Relaxed structures from a DFT study of a free-standing (111) film of 5 cation layers cut from polar orthorhombic (Pca21) ZrO2; polar axis c, with 2 × (F⁻ added on the positive face and O replaced by F on the negative face) per 46 Å² cell

They can include metastable forms, forms that only their symmetry keeps from distorting, and reference structures, such as a clean host or a free molecule. Many lattices were held, and may come from another functional. Learned potentials proposed many of the starting structures, and made any amorphous part.

A film (4 F, 38 O and 20 Zr atoms), relaxed in r2SCAN+rVV10:
62
Lattice="7.1749 0 0 3.5716 6.3778 0 0 0 28.3" pbc="T T F"
F 8.044 3.195 7.021
F 5.622 4.961 7.235
O 9.032 5.689 7.503
O 3.849 2.749 7.592
O 7.501 0.715 7.875
Zr 3.641 4.818 8.103
Zr 5.452 1.355 8.328
Zr 1.981 1.837 8.315
Zr 7.409 4.728 8.431
O 3.467 0.425 8.713
O 6.273 3.074 9.096
O 9.187 3.753 9.186
O 4.415 5.175 9.861
O 5.638 0.545 10.143
O 1.667 1.395 10.294
O 7.375 4.881 10.526
O 3.908 2.624 10.709
Zr 3.564 0.598 11.098
Zr 5.515 3.776 11.137
Zr 8.944 3.44 11.331
Zr 7.32 0.31 11.37
O 7.038 2.391 11.765
O 2.832 4.964 12.086
O 5.592 5.741 12.09
O 4.698 0.73 12.725
O 2.343 2.085 12.754
O 5.197 3.382 13.213
O 7.847 4.285 13.282
O 7.371 0.395 13.54
Zr 7.117 2.484 13.985
Zr 9.049 5.71 14.038
Zr 5.298 5.344 14.189
Zr 3.664 2.167 14.265
O 3.189 0.221 14.822
O 3.442 4.276 14.774
O 5.605 1.331 15.051
O 1.485 2.401 15.32
O 6.263 3.956 15.477
O 8.793 5.332 16.174
O 4.493 6.068 16.194
O 3.757 2.285 16.558
Zr 3.467 4.4 16.899
Zr 5.304 0.921 17.037
Zr 1.84 1.287 16.997
Zr 7.191 4.196 17.207
O 6.918 2.103 17.446
O 7.041 6.282 17.821
O 1.895 3.374 17.96
O 5.162 4.148 18.141
O 9.987 5.986 18.364
O 1.616 1.048 19.141
F 4.505 1.753 19.146
O 7.275 4.323 19.555
Zr 8.758 2.912 19.973
Zr 5.358 3.516 20.039
Zr 6.967 6.366 19.987
Zr 10.567 6.287 20.211
O 3.297 4.014 20.34
O 6.868 2.072 20.663
O 5.32 5.431 20.852
O 8.708 6.225 20.93
F 2.766 1.618 21.279

A film (4 F, 38 O and 20 Zr atoms), relaxed in r2SCAN+rVV10:
62
Lattice="7.1749 0 0 3.5716 6.3778 0 0 0 28.2" pbc="T T F"
F 8.134 3.164 6.978
O 5.626 5.045 7.295
O 9.135 5.772 7.522
O 3.877 2.714 7.571
F 7.542 0.81 7.837
Zr 3.79 4.784 8.043
Zr 2.099 1.938 8.337
Zr 7.348 4.754 8.304
Zr 5.387 1.355 8.386
O 3.512 0.463 8.759
O 6.332 3.029 9.069
O 9.222 3.754 9.173
O 4.418 5.188 9.854
O 5.679 0.529 10.166
O 1.667 1.388 10.256
O 7.361 4.878 10.471
O 3.965 2.583 10.604
Zr 3.575 0.578 11.098
Zr 5.544 3.773 11.094
Zr 8.939 3.452 11.294
Zr 0.172 0.297 11.366
O 7.062 2.391 11.752
O 2.846 4.947 12.08
O 5.607 5.732 12.079
O 4.691 0.705 12.741
O 2.394 2.084 12.69
O 5.206 3.365 13.165
O 7.84 4.3 13.276
O 7.387 0.394 13.523
Zr 7.094 2.481 13.96
Zr 9.09 5.69 14.04
Zr 3.692 2.149 14.232
Zr 5.298 5.328 14.165
O 3.456 4.249 14.731
O 3.094 0.266 14.867
O 5.607 1.306 15.046
O 1.451 2.448 15.306
O 6.245 3.938 15.447
O 8.81 5.309 16.16
O 4.448 6.046 16.156
O 3.775 2.263 16.505
Zr 1.871 1.243 16.889
Zr 3.489 4.356 16.864
Zr 5.308 0.909 17.093
Zr 7.239 4.123 17.148
O 6.953 2.057 17.438
O 7.013 6.192 17.726
O 1.942 3.304 17.919
O 5.201 4.112 18.079
O 9.997 5.9 18.372
O 1.634 0.955 19.058
O 4.575 1.612 19.158
O 7.349 4.277 19.541
Zr 6.983 6.357 19.816
Zr 1.657 2.864 19.917
Zr 5.365 3.346 19.919
Zr 3.573 6.265 20.134
O 3.319 3.978 20.345
O 6.972 1.956 20.646
O 5.351 5.392 20.734
F 8.774 6.107 21.013
F 2.777 1.513 21.222

A film (4 F, 38 O and 20 Zr atoms), relaxed in r2SCAN+rVV10:
62
Lattice="7.1749 0 0 3.5716 6.3778 0 0 0 28.2" pbc="T T F"
F 8.03 3.176 6.983
O 5.639 4.948 7.259
F 9.015 5.651 7.314
O 3.867 2.711 7.558
O 7.424 0.718 7.851
Zr 3.849 4.836 8.04
Zr 5.472 1.414 8.345
Zr 2.023 1.849 8.267
Zr 7.292 4.692 8.364
O 3.548 0.426 8.675
O 6.251 3.061 9.135
O 9.184 3.746 9.107
O 4.456 5.163 9.857
O 5.665 0.504 10.113
O 1.699 1.377 10.239
O 7.364 4.865 10.489
O 3.931 2.605 10.68
Zr 3.589 0.573 11.062
Zr 5.528 3.78 11.15
Zr 0.177 0.309 11.347
Zr 8.962 3.447 11.259
O 7.059 2.393 11.724
O 2.833 4.967 12.05
O 5.606 5.753 12.078
O 4.658 0.72 12.73
O 2.318 2.137 12.748
O 5.213 3.369 13.184
O 7.803 4.342 13.289
O 7.381 0.404 13.5
Zr 7.126 2.496 13.955
Zr 9.09 5.707 14.032
Zr 3.69 2.171 14.231
Zr 5.309 5.347 14.174
O 3.455 4.27 14.718
O 3.076 0.302 14.885
O 5.615 1.315 15.033
O 1.432 2.49 15.343
O 6.233 3.954 15.454
O 4.439 6.068 16.148
O 8.811 5.322 16.15
O 3.782 2.281 16.493
Zr 1.879 1.252 16.892
Zr 3.492 4.371 16.859
Zr 5.313 0.921 17.085
Zr 7.247 4.126 17.143
O 6.95 2.067 17.451
O 7.018 6.201 17.719
O 1.954 3.312 17.921
O 5.201 4.129 18.076
O 9.998 5.908 18.367
O 1.638 0.962 19.053
O 4.573 1.624 19.15
O 7.353 4.285 19.535
Zr 6.988 6.364 19.811
Zr 1.662 2.872 19.915
Zr 5.368 3.354 19.912
Zr 3.577 6.272 20.129
O 3.322 3.988 20.344
O 6.975 1.963 20.642
O 5.356 5.4 20.729
F 8.777 6.117 21.007
F 2.78 1.519 21.217
